Computed values

Calculations on CaPdGa₂Si (C2, no. 5) with r2SCAN yield a N(E) within ~0.4 eV of E_F of 0.287 states/eV per atom, a modulus of rigidity (Hill average) of 38.94 GPa, a modulus of elasticity (Hill average) of 102.0 GPa, a Voigt-Reuss-Hill Poisson ratio ν_VRH of 0.309, an isotropic aggregate V_P of 4.959 km s⁻¹ and a polycrystalline transverse sound velocity of 2.606 km s⁻¹.

Calculations on a neutral missing Sc atom in ScNb₂B₆ (P-31m, no. 162) (periodic cell with 54 atoms) with PBEsol yield a N(E) within ~0.4 eV of E_F of 0.190 states/eV per atom.

With TM, we obtain for YNi₃AlTl (Imma, no. 74) a N(E) within ~0.4 eV of E_F of 0.820 states/eV per atom.

With r2SCAN, we obtain for a Ga substitutional on Al (site 1 of 4) in Sr₃CaAl₈ (P3m1, no. 156) (substituted fraction x = 1/24) a N(E) within ~0.4 eV of E_F of 0.452 states/eV per atom.

With rev-vdW-DF2, we obtain for a Hf substitutional on Zr in ZrCuGa (F-43m, no. 216) (substituted fraction x = 1/8) a N(E) within ~0.4 eV of E_F of 0.238 states/eV per atom.

Calculations on Mg2Sc2Ag3 (R-3m) with r²SCAN+SOC yield a N(E) within ~0.4 eV of E_F of 0.554 states/eV per atom.

With PBEsol, we obtain for Co₃Si (I4/mmm, no. 139) (remark: doubtful) a N(E) within ~0.4 eV of E_F of 1.270 states/eV per atom.

With r²SCAN+SOC, we obtain for LaPt₄Zn₆ (P-6m2, no. 187) a N(E) within ~0.4 eV of E_F of 0.344 states/eV per atom.

Calculations on a Ge substitutional on Si in Mg₃Si₂ (P4/mbm, no. 127) (substituted fraction x = 1/16) with HSE06 yield a N(E) within ~0.4 eV of E_F of 0.245 states/eV per atom.

With r²SCAN+D3(BJ), we obtain for a neutral Zr vacancy (site 2 of 2) in HfZr2PtTe8 (P3m1) (36-atom cell) (remark: doubtful: the cell's symmetry or starting geometry may have kept it from a lower structure) a N(E) within ~0.4 eV of E_F of 0.327 states/eV per atom.

With vdW-DF-C09, we obtain for VCu5 (P2/m) a N(E) within ~0.4 eV of E_F of 0.718 states/eV per atom, a spin polarization around the Fermi energy of 27.16 % and a maximum local spin moment of 1.818 μB.

With HSE06, we obtain for a Zn substitutional on Sn in Ti₃Sn (Pm-3m, no. 221) (25% Zn-doped) a N(E) within ~0.4 eV of E_F of 0.884 states/eV per atom.

With r2SCAN, we obtain for Te substituting for Ir in IrO2 (P42/mnm) (1 in 16) a N(E) within ~0.4 eV of E_F of 0.439 states/eV per atom.

With HSE12s, we obtain for BaMgZn₂Ga₂ (P-3m1, no. 164) a N(E) within ~0.4 eV of E_F of 0.398 states/eV per atom.

Calculations on a neutral missing Cd atom (site 2 of 4) in Cd₄SnS₃Te₂ (Cm, no. 8) (periodic cell with 30 atoms) with HSE06 yield a N(E) within ~0.4 eV of E_F of 0.159 states/eV per atom.

With HSE06, we obtain for a Cd substitutional on Ag in Au₂Ag (I4/mmm, no. 139) (substituted fraction x = 1/9) a N(E) within ~0.4 eV of E_F of 0.248 states/eV per atom.

Calculations on InAl₅ (P4/mmm, no. 123) with r²SCAN+D3(BJ)-ATM (remark: doubtful) yield a N(E) within ~0.4 eV of E_F of 0.363 states/eV per atom.

Calculations on a B substitutional on Si (next to 3 Ge and 1 Sn) in Si₂GeSn (R-3m, no. 166) (substituted fraction x = 1/16) with r2SCAN yield a N(E) within ~0.4 eV of E_F of 0.098 states/eV per atom.

With HSEsol, we obtain for NbRu₂RhAl₂ (P4mm, no. 99) a N(E) within ~0.4 eV of E_F of 0.319 states/eV per atom.

With AM05, we obtain for Mg14InBi (P-6m2) a N(E) within ~0.4 eV of E_F of 0.432 states/eV per atom.

Calculations on a neutral missing C atom (site 2 of 3) in Ge₇Si₂C₃ (Cm, no. 8) (periodic cell with 36 atoms) with r²SCAN+SOC yield a N(E) within ~0.4 eV of E_F of 0.152 states/eV per atom.

With optB88-vdW, we obtain for a neutral missing Cu atom in La₂Au₃Cu (Pmm2, no. 25) (periodic cell with 24 atoms) a N(E) within ~0.4 eV of E_F of 0.719 states/eV per atom.

Calculations on Re substituting for Ir in NbIr (P4/mmm) (1 in 16) with r²SCAN+SOC yield a N(E) within ~0.4 eV of E_F of 0.852 states/eV per atom.

With PBEsol, we obtain for a neutral As-on-Ga antisite in GaAl₃N₂As₂ (P3m1, no. 156) (periodic cell with 32 atoms) a N(E) within ~0.4 eV of E_F of 0.180 states/eV per atom.

With HSEsol, we obtain for a neutral missing Si atom in Ir₇Si (Fm-3m, no. 225) (periodic cell with 32 atoms) (remark: doubtful: the k-mesh, or the interpolation on it, may be too coarse) a N(E) within ~0.4 eV of E_F of 0.573 states/eV per atom.

With r2SCAN, we obtain for ZnCu₄ (C2/m, no. 12) a N(E) within ~0.4 eV of E_F of 0.273 states/eV per atom.

Calculations on a Cd substitutional on Al (site 2 of 3) in Y₂MnPt₃Al₄ (C222, no. 21) (substituted fraction x = 1/12) with PBEsol yield a N(E) within ~0.4 eV of E_F of 0.619 states/eV per atom, a spin polarization around the Fermi energy of -12.05 %, a M_tot per cell of 7.239 μB and a maximum local spin moment of 2.705 μB.

With HSE06, we obtain for Hf₃Zr₃IrSb₂ (P31m, no. 157) a N(E) within ~0.4 eV of E_F of 0.513 states/eV per atom.

With PBEsol, we obtain for Cu2GeTe3 (Cc) a N(E) within ~0.4 eV of E_F of 0.258 states/eV per atom.

With r²SCAN+D3(BJ)-ATM, we obtain for a neutral Sb-on-Ag antisite in V₃Ag₂SbS₆ (P-62m, no. 189) (periodic cell with 36 atoms) a N(E) within ~0.4 eV of E_F of 0.382 states/eV per atom.

With HSE03, we obtain for TaNb₆MoC₄ (P3m1, no. 156) a N(E) within ~0.4 eV of E_F of 0.319 states/eV per atom.

With optB88-vdW, we obtain for a neutral missing In atom in Mg₂InN (R-3m, no. 166) (periodic cell with 28 atoms) a N(E) within ~0.4 eV of E_F of 0.264 states/eV per atom.